First-principles data

With DFT-r2SCAN, we obtain for Mo solute at the CSL-matched Cu(111)‖Ru(0001) interface (interfacial solute density of one atom per 0.72 nm², 13:12 surface cells in coincidence at 16.1°, ruthenium layer strained by -2.7% and -2.7%) (remark: this method missed its lab check; an idealized interface, with no sites tried inside the Ru; the conductor would break within itself first) a Rice-Wang change in the work of separation per solute atom (negative if embrittling) (solute on the Cu fracture surface) of 1.08 eV and a change in the work of separation per area (solute on the Cu fracture surface) of 0.24 J/m². With DFT-PBEsol, we obtain for In impurity at the fcc Cu Σ9[1-10](111)/(-1-15) asymmetric tilt grain boundary (1 solute atom per 1.00 nm²) (remark: only its sign in r2SCAN was checked against measurements) a Rice-Wang change in the work of separation per solute atom (negative if embrittling) (solute at its most stable site on either fracture surface) of -0.62 eV. With DFT-r2SCAN, we obtain for zinc substituted for silicon at the (131) twin boundary in C54-structured TiSi2 (solute coverage of one atom per 0.73 nm², a < b < c setting) (remark: not checked against measurements) a Rice-Wang change in the work of separation per solute atom (negative if embrittling) (solute left where the cleavage finds it) of 0.10 eV, a change in the work of separation per area (solute left where the cleavage finds it) of 0.02 J/m² and a free-surface segregation energy from a substitutional site in bulk TiSi2 (negative if bound) (solute left where the cleavage finds it) of -0.47 eV. With DFT-PBEsol, we obtain for Mn occupying Ni sites at the coincidence-lattice interface of NiAl(110) against Ta-terminated TaN(0001) (WC structure) (Γ = 1/1.51 atoms/nm², 13:20 interface supercell, twisted by 16.1°, TaN lattice strained 1.5% and -0.6%) (remark: the same calculation in r2SCAN missed its lab check; an idealized interface, with no sites tried inside the TaN; the conductor would break within itself first) a Rice-Wang change in the work of separation per solute atom (negative if embrittling) (solute on the NiAl fracture surface) of 0.43 eV. With DFT-PBEsol, we obtain for the Ru_W substitutional defect at the (103) symmetric [010]-tilt grain boundary in C11b WSi2 (1 solute atom per 1.00 nm²) (remark: not checked against measurements) a Rice-Wang change in the work of separation per solute atom (negative if embrittling) (solute at its most stable site on either fracture surface) of -1.48 eV. With DFT-r2SCAN, we obtain for Zn at the Σ11 (113)[1-10] symmetric tilt grain boundary in bcc Mo (1 solute atom per 0.99 nm²) (remark: only its sign was checked against measurements) a Rice-Wang change in the work of separation per solute atom (negative if embrittling) (solute at its most stable site on either fracture surface) of -0.88 eV and a change in the work of separation per area (solute at its most stable site on either fracture surface) of -0.14 J/m². With RPBE, we obtain for Mn-for-Si substitution at the CSL interface of B20 CoSi(001) and TiN(111) (Ti-terminated) (Γ = 1/1.15 atoms/nm², 6:15 interface supercell, twisted by 0°, TiN lattice strained 1.5% and -2.4%) (remark: the same calculation in r2SCAN missed its lab check; an idealized interface, with no sites tried inside the TiN; the interface was relaxed in a higher electronic state; the conductor would break within itself first) a Rice-Wang change in the work of separation per solute atom (negative if embrittling) (solute on the CoSi fracture surface) of 0.21 eV. Calculations on O at the Ta Σ3 (112) symmetric tilt GB with [1-10] tilt axis (bcc) (1 solute atom per 0.80 nm²) with RPBE (remark: only its sign in r2SCAN was checked against measurements) yield a Rice-Wang change in the work of separation per solute atom (negative if embrittling) (solute left where the cleavage finds it) of -1.18 eV. With DFT-r2SCAN, we obtain for silver solute at the Σ5 (210)[001] coincidence-site-lattice symmetric tilt boundary in bcc tungsten (1 solute atom per 0.90 nm²) (remark: only its sign was checked against measurements) a Rice-Wang change in the work of separation per solute atom (negative if embrittling) (solute left where the cleavage finds it) of -0.43 eV and a change in the work of separation per area (solute left where the cleavage finds it) of -0.08 J/m². With DFT-PBEsol, we obtain for In at the Σ5 (310)[001] symmetric tilt grain boundary in fcc Ir (one solute atom per 0.94 nm²) (remark: only its sign in r2SCAN was checked against measurements) a Rice-Wang change in the work of separation per solute atom (negative if embrittling) (solute left where the cleavage finds it) of -0.97 eV. Calculations on tetragonal MoSi2(110) ∥ α-quartz SiO2(0001) (O-terminated) coincidence interface with Cl on an Si site (Γ = 1/1.59 atoms/nm², 9:7 interface supercell, twisted by 19°, SiO2 lattice strained 4.4% and 4%) with RPBE (remark: the same calculation in r2SCAN missed its lab check; an idealized interface, with no sites tried inside the SiO2; the partner has distorted; the fracture surfaces are metastable; the conductor would break within itself first; the bare oxygen-rich face may have a lower form) yield a Rice-Wang change in the work of separation per solute atom (negative if embrittling) (solute on the MoSi2 fracture surface) of -2.26 eV. With DFT-PBEsol, we obtain for Ta at the Rh/β-Si3N4 coincidence phase boundary, (111) plane of Rh against (0001) plane of β-Si3N4 (Γ = 1/1.56 atoms/nm², 25:3 interface supercell, twisted by 30°, Si3N4 lattice strained 2% and 2%) (remark: the same calculation in r2SCAN missed its lab check; an idealized interface, with no sites tried inside the Si3N4; the fracture surfaces are metastable; includes a transfer of charge that parted faces wouldn't have) a Rice-Wang change in the work of separation per solute atom (negative if embrittling) (solute on the Si3N4 fracture surface) of 2.82 eV. Calculations on Ti_Si at the (111) twin boundary of MnP-type NiSi (1 solute atom per 1.14 nm²) with RPBE (remark: not checked against measurements; the cut leaves faces that lie above the crystal's plain ones) yield a Rice-Wang change in the work of separation per solute atom (negative if embrittling) (solute left where the cleavage finds it) of -0.23 eV. With DFT-r2SCAN, we obtain for magnesium substituting for aluminum at the Σ5 (310)[001] symmetric tilt grain boundary in θ-CuAl2 (1 solute atom per 0.91 nm²) (remark: not checked against measurements) a Rice-Wang change in the work of separation per solute atom (negative if embrittling) (solute at its most stable site on either fracture surface) of 0.09 eV, a change in the work of separation per area (solute at its most stable site on either fracture surface) of 0.02 J/m² and a free-surface segregation energy from a substitutional site in bulk CuAl2 (negative if bound) (solute at its most stable site on either fracture surface) of -0.32 eV. With DFT-r2SCAN, we obtain for Al at the coincidence boundary between Ru (0001) and trigonal α-quartz SiO2 (0001) terminated by O (Γ = 1/0.82 atoms/nm², 13:4 interface supercell, twisted by 13.9°, SiO2 lattice strained -0.9% and -0.9%) (remark: this method missed its lab check; an idealized interface, with no sites tried inside the SiO2; may depend strongly on the coverage; the fracture surfaces are metastable; the bare oxygen-rich face may have a lower form) a Rice-Wang change in the work of separation per solute atom (negative if embrittling) (solute on the Ru fracture surface) of 1.97 eV and a change in the work of separation per area (solute on the Ru fracture surface) of 0.38 J/m². With DFT-PBEsol, we obtain for interfacial Ni in the Mo(110)/N-TaN(0001) coincidence interface (N-terminated TaN, WC structure type) (Γ = 1/1.05 atoms/nm², 15:14 interface supercell, twisted by 0.4°, TaN lattice strained 1.4% and -0.7%) (remark: the same calculation in r2SCAN missed its lab check; an idealized interface, with no sites tried inside the TaN; the fracture surfaces are metastable) a Rice-Wang change in the work of separation per solute atom (negative if embrittling) (solute on the TaN fracture surface) of -0.28 eV. With DFT-PBEsol, we obtain for Sc solute at the CSL-matched Mo(110)‖Ru(0001) interface (interfacial solute density of one atom per 1.05 nm², 15:16 surface cells in coincidence at 24.7°, ruthenium layer strained by 3% and 0.9%) (remark: the same calculation in r2SCAN missed its lab check; an idealized interface, with no sites tried inside the Ru) a Rice-Wang change in the work of separation per solute atom (negative if embrittling) (solute on the Mo fracture surface) of -0.78 eV. Calculations on fcc Rh Σ3(111)[1-10] symmetrical tilt grain boundary with Zn solute (1 solute atom per 0.75 nm²) with DFT-PBEsol (remark: only its sign in r2SCAN was checked against measurements) yield a Rice-Wang change in the work of separation per solute atom (negative if embrittling) (solute at its most stable site on either fracture surface) of -0.49 eV. Calculations on W replacing Co at the Σ3 (112)[1-10] symmetrical tilt grain boundary in C1 CoSi2 (1 solute atom per 1.04 nm²) with DFT-r2SCAN (remark: not checked against measurements; the fracture surfaces are metastable; a lower, rearranged form isn't counted; may not be fully relaxed; the host has moments that may be an artifact) yield a Rice-Wang change in the work of separation per solute atom (negative if embrittling) (solute left where the cleavage finds it) of -0.02 eV, a change in the work of separation per area (solute left where the cleavage finds it) of 0.00 J/m² and a free-surface segregation energy from its most stable form, off the lattice sites beside an empty Co site, in bulk CoSi2 (negative if bound) (solute left where the cleavage finds it) of -1.24 eV. Calculations on substitutional Cu on the Ni sublattice at the Σ5 (310)/[001] STGB in fluorite NiSi2 (1 solute atom per 0.92 nm²) with RPBE (remark: not checked against measurements; the fracture surfaces are metastable; the cut leaves faces that lie above the crystal's plain ones) yield a Rice-Wang change in the work of separation per solute atom (negative if embrittling) (solute left where the cleavage finds it) of 0.13 eV. With DFT-PBEsol, we obtain for Al substituting for Si at the coincidence interface of tetragonal MoSi2(110) with Ru(0001) (interfacial solute density of one atom per 1.24 nm², 7:19 surface cells in coincidence at 4.2°, ruthenium layer strained by 1.6% and 1.3%) (remark: the same calculation in r2SCAN missed its lab check; an idealized interface, with no sites tried inside the Ru; the conductor would break within itself first) a Rice-Wang change in the work of separation per solute atom (negative if embrittling) (solute on the Ru fracture surface) of 0.68 eV. Calculations on interstitial B at the coincidence interface of Si-terminated CoSi2(111) with β-Si3N4(0001) (Γ = 1/0.49 atoms/nm², 4:1 interface supercell, twisted by 0°, Si3N4 lattice strained -1.2% and -1.2%) with RPBE (remark: the same calculation in r2SCAN missed its lab check; an idealized interface, with no sites tried inside the Si3N4; it's nearly two separate defects in one place; depends on the coverage, as the cell is narrow; the fracture surfaces are metastable; holds only for this coverage, as the guest rebuilds the face; includes a transfer of charge that parted faces wouldn't have) yield a Rice-Wang change in the work of separation per solute atom (negative if embrittling) (solute on the Si3N4 fracture surface) of -2.38 eV. Calculations on Mn substituting for Mo at the coincidence interface of tetragonal MoSi2(110) with Ti(0001) (interfacial solute density of one atom per 0.71 nm², 4:9 surface cells in coincidence at 0.1°, titanium layer strained by 2.8% and 2.5%) with DFT-r2SCAN (remark: this method missed its lab check; an idealized interface, with no sites tried inside the Ti; the conductor would break within itself first) yield a Rice-Wang change in the work of separation per solute atom (negative if embrittling) (solute on the MoSi2 fracture surface) of -0.57 eV and a change in the work of separation per area (solute on the MoSi2 fracture surface) of -0.13 J/m². With RPBE, we obtain for W substituting for Ni at the coincidence interface of NiAl(110) with O-terminated α-quartz SiO2(0001) (one solute atom per 1.74 nm², matched at 15:8 surface cells, rotated by 30°, SiO2 strained by 2.9% and 0.8%) (remark: the same calculation in r2SCAN missed its lab check; an idealized interface, with no sites tried inside the SiO2; the partner has distorted; the conductor would break within itself first; the fracture surfaces are metastable; the bare oxygen-rich face may have a lower form) a Rice-Wang change in the work of separation per solute atom (negative if embrittling) (solute on the NiAl fracture surface) of 0.25 eV. With DFT-PBEsol, we obtain for Ti at the coincidence interface of Rh(111) with Ti(0001) (interfacial solute density of one atom per 1.00 nm², 16:13 surface cells in coincidence at 13.9°, titanium layer strained by 1.6% and 1.6%) (remark: the same calculation in r2SCAN missed its lab check; an idealized interface, with no sites tried inside the Ti; the conductor would break within itself first) a Rice-Wang change in the work of separation per solute atom (negative if embrittling) (solute on the Rh fracture surface) of -0.39 eV. With DFT-PBEsol, we obtain for In at the coincidence interface of Mo(110) with bcc Ta(110) (one solute atom per 0.63 nm², matched at 9:8 surface cells, rotated by 19.5°, Ta strained by 1.1% and 1.1%) (remark: the same calculation in r2SCAN missed its lab check; an idealized interface, with no sites tried inside the Ta; an atom of the conductor has entered the other material) a Rice-Wang change in the work of separation per solute atom (negative if embrittling) (solute on the Ta fracture surface) of -1.36 eV. With RPBE, we obtain for interfacial B at coincident Ru(0001)/TiN(001) (Γ = 1/1.01 atoms/nm², 16:11 interface supercell, twisted by 4.3°, TiN lattice strained 3.1% and -0.2%) (remark: the same calculation in r2SCAN missed its lab check; an idealized interface, with no sites tried inside the TiN) a Rice-Wang change in the work of separation per solute atom (negative if embrittling) (solute on the TiN fracture surface) of 2.17 eV. Calculations on Mn in place of Ti at the coincidence-lattice heterointerface of C54 TiSi2(001) and Si-terminated 3C-SiC(111) (one solute atom per 0.59 nm², matched at 3:7 surface cells, rotated by 10.7°, SiC strained by 1.6% and 1%, with a the shortest axis and c the longest) with DFT-PBEsol (remark: the same calculation in r2SCAN missed its lab check; an idealized interface, with no sites tried inside the SiC) yield a Rice-Wang change in the work of separation per solute atom (negative if embrittling) (solute on the TiSi2 fracture surface) of 0.45 eV. Calculations on Ge at the Rh(111)/α-quartz SiO2(0001) coincidence interface with O-terminated SiO2 (Γ = 1/0.81 atoms/nm², 13:4 interface supercell, twisted by 13.9°, SiO2 lattice strained -1.5% and -1.5%) with DFT-PBEsol (remark: the same calculation in r2SCAN missed its lab check; an idealized interface, with no sites tried inside the SiO2; may depend strongly on the coverage; the fracture surfaces are metastable; the bare oxygen-rich face may have a lower form) yield a Rice-Wang change in the work of separation per solute atom (negative if embrittling) (solute on the Rh fracture surface) of -1.29 eV. Calculations on P solute at the CSL-matched Mo(110)‖Ti(0001) interface (interfacial solute density of one atom per 1.05 nm², 15:14 surface cells in coincidence at 0.4°, titanium layer strained by 1.4% and -0.6%) with DFT-PBEsol (remark: the same calculation in r2SCAN missed its lab check; an idealized interface, with no sites tried inside the Ti; the partner has distorted) yield a Rice-Wang change in the work of separation per solute atom (negative if embrittling) (solute on the Mo fracture surface) of 0.62 eV. With DFT-PBEsol, we obtain for substitutional Sn at the Al site of the Σ5 (310)[001] symmetric tilt grain boundary in CsCl-type IrAl (1 solute atom per 0.85 nm²) (remark: not checked against measurements) a Rice-Wang change in the work of separation per solute atom (negative if embrittling) (solute at its most stable site on either fracture surface) of -1.16 eV. With RPBE, we obtain for substitutional Si on the Al site at the RuAl(110)/Ti(0001) coincidence interface (interfacial solute density of one atom per 1.26 nm², 10:18 surface cells in coincidence at 5.3°, titanium layer strained by -2.2% and -4.2%) (remark: the same calculation in r2SCAN missed its lab check; an idealized interface, with no sites tried inside the Ti; a lower structure may exist; a lower, rearranged form isn't counted; the conductor would break within itself first) a Rice-Wang change in the work of separation per solute atom (negative if embrittling) (solute on the Ti fracture surface) of 3.03 eV.